First-principles data

formula	symmetry	case	method	remark	result
monoclinic hafnium dioxide	P2_1/c	S substituting for O adjacent to W substituting for Hf	PBE0	some electrons of S_O–W_Hf(-3) may be the host's own; some electrons of S_O–W_Hf(-4) may be the host's own; a level of S_O–W_Hf may be missing	ε(−3/−4) − Ev 5.91 eV
cubic magnesium dioxide	-	O vacancy	r2SCAN with HSE06 band edges	-	ε(0/−1) − Ev 3.25 eV; Ec − ε(0/−1) 3.11 eV; ε(−1/−2) − Ev 4.30 eV; Ec − ε(−1/−2) 2.05 eV
K3P6N11	P4132	O on N's site, site 12d at 0.12 0.2 0.45	r2SCAN with HSE06 band edges	-	ε(+1/−1) − Ev 3.59 eV; Ec − ε(+1/−1) 1.81 eV
t-aluminum trifluoride	-	F vacancy, Wyckoff 8j, x = 0.12, y = 0.12, z = 0.09	DD-RSH-CAM	-	ε(+1/0) − Ev 11.32 eV; Ec − ε(+1/0) 3.97 eV; ε(0/−1) − Ev 11.41 eV; Ec − ε(0/−1) 3.88 eV
Ga4GeSb2Te	I-42m	Mg on Ga's site	DD-RSH-CAM	-	ε(0/−1) − Ev 0.01 eV; Ec − ε(0/−1) 0.91 eV
tritantalum pentanitride	Cmcm	Ge substituting for Ta, Wyckoff site 8f, x = 0, y = 0.13, z = 0.56	r2SCAN with HSE06 band edges	-	ε(+3/+2) − Ev 0.78 eV; Ec − ε(+3/+2) 1.46 eV
Sc4C3	I-43d	Zr substituting for Sc	HSE06	further charges may be stable	ε(+1/0) − Ev 1.01 eV; Ec − ε(+1/0) 0.00 eV
ordered Ge0.75Si0.25O2	P3_221	Cl substituting for O, on the 6c site with fractional coordinates (0.19, 0.55, 0.92)	r2SCAN with HSE06 band edges	further charges may be stable	ε(+1/−1) − Ev 4.33 eV; Ec − ε(+1/−1) 1.53 eV
BaTaF7	Pa-3	S substituting for F, 24d site (0.05, 0.12, 0.26)	r2SCAN with HSE06 band edges	further charges may be stable	ε(+3/+1) − Ev 3.13 eV; Ec − ε(+3/+1) 4.93 eV; ε(+1/0) − Ev 3.73 eV; Ec − ε(+1/0) 4.33 eV; ε(0/−1) − Ev 4.86 eV; Ec − ε(0/−1) 3.20 eV
InGaS3	Cmc2_1	Si substituting for Ga	DD-RSH-CAM	further charges may be stable	ε(+1/0) − Ev 3.21 eV; Ec − ε(+1/0) 0.04 eV
InTa(PO4)2(SO4)	Cc	Sn on In's site	r2SCAN with HSE06 band edges	-	ε(+1/0) − Ev 3.59 eV; Ec − ε(+1/0) 1.46 eV
SrSnSi3O9	P-6c2	O vacancy, site 6k at 0.42 0.29 0.25	r2SCAN with HSE06 band edges	further charges may be stable	ε(+2/0) − Ev 2.53 eV; Ec − ε(+2/0) 3.20 eV